formula & space group & theory & wavenumber of the lowest-lying optical phonon at the Brillouin zone centre (negative if imaginary) [1/cm] \\
\hline
zirconium platinum germanide ZrPt$_{2}$Ge$_{3}$ & Pm, #6 & PBEsol & 58.27 \\